With PBEsol, we obtain for Sn3Ge2C (space group I-4m2, no. 119) (+1% uniaxial strain along [001]) a cell volume per atom of 23.9 Å^3/atom.
Calculations on SrYAgSSe2 (space group Cmcm, no. 63) with DD-RSH-CAM yield a calculated minimum direct band gap of 3.112 eV.